When CoVO₄ (Cmcm, No. 63) (element: Co) is calculated with PBEsol+U+V (U and V by linear response), the maximum atomic moment m_max within PBEsol+U+V is 0.00 Bohr magnetons.

We ran PBEsol+U+V (U and V by linear response) on orthorhombic CrVO4 (Cmcm) (element: Cr) and found that its maximum atomic moment m_max within PBEsol+U+V is 2.46 Bohr magnetons.